Computed values

When a neutral Vac_P center (site 3 of 4) in triclinic InGa6P7 in No. 1 (supercell size: 28 atoms) is calculated with DFT-PBEsol (remark: doubtful: the moment doesn't fit the electron count, so bands are partly filled on this k-mesh), the net spin magnetic moment per cell is 0.667 μ_B and the largest local spin magnetic moment μ_spin is 0.104 μ_B. When monoclinic In4Bi2SeS7 in No. 8 is calculated with DFT-PBEsol (remark: doubtful: the cell and its end members may not have kept one structure), the mixing enthalpy with respect to Imma In2BiS4 and Imma In2BiSe4 is 1.436 meV per atom. When a neutral V interstitial in Ti6VMoC4 in R3m (24-atom cell, from the pure elements) is calculated with DFT (LDA) (remark: doubtful: it includes the strain energy of another functional's geometry), the defect formation enthalpy ΔH_f is 3.0 eV. When the (101) surface of Hf4SiP in P4/mcc (8.1 Å film) is calculated with DFT-PBEsol, the γ_surf is 2.3 J/m². When the (100) surface of HfCoSi in P4/nmm (11.1 Å film) is calculated with BEEF-vdW, the density of states N(E) averaged over approximately E_F ± 0.2 eV is 0.725 states/eV per atom. We ran SCAN+rVV10 on the (11-20) surface of Pd2In3 in P-3m1 (6.8 Å film) and found that its vacuum work function is 4.5 eV. We ran DFT-r2SCAN on VSbRh6 in P4/mmm and found that its crystallographic density D_x is 11.45 g cm⁻³, its average nearest-neighbor distance ⟨d_NN⟩ is 2.663 Å, its average distance d_avg from V to the 12 nearest atoms is 2.686 Å and its average distance d_avg from Sb to the 12 nearest atoms is 2.766 Å. When Re replacing S (site 1 of 3) in C3Cu2S3 in #2 (1 out of 12) is calculated with DFT (LDA) (remark: doubtful: it includes the strain energy of another functional's geometry), the ΔE_sub is 4.0 eV. We ran DFT (LDA) on a Pd_Cu center in cubic RuCu3Al8 in No. 221 (1/6 substitution) and found that its density of states N(E) averaged over approximately E_F ± 0.4 eV is 0.419 states/eV per atom. When Sc3Au2Zn4 in C2/m is calculated with r2SCAN+SOC, the enthalpy of formation is -0.6 eV atom⁻¹. When a neutral Vac_Ir center in tetragonal CaRuIrSi2 in No. 119 (supercell size: 25 atoms) is calculated with DFT-HSE06, the density of states N(E) averaged over approximately E_F ± 0.4 eV is 0.393 states/eV per atom. When a neutral B interstitial in TiTaCN in R3m (28-atom cell) is calculated with DFT-PBEsol, the density of states N(E) averaged over approximately E_F ± 0.4 eV is 0.332 states/eV per atom.